Calculated properties

Task: estimate the r2SCAN+rVV10 result for RbCdPuBr6 (space group P-31c, no. 163).
Answer: saturation magnetisation μ_0M_s 0.17 T

Q: What does r²SCAN give for CuAl2S4 (space group P-42m)?
A: The saturation magnetisation μ_0M_s is 0.082 T and the spin polarization of the density of states at the Fermi level is -85 %.

Q: What does r²SCAN give for Ni4Pd5 (space group I4/mmm, no. 139)?
A: The saturation magnetisation μ_0M_s is 0.48 T and the spin polarization of the density of states at the Fermi level is -39 %.

Q: What does r2SCAN+rVV10 give for Gd2Cl5 (space group P21/m, no. 11)?
A: The saturation magnetisation μ_0M_s is 1.01 T.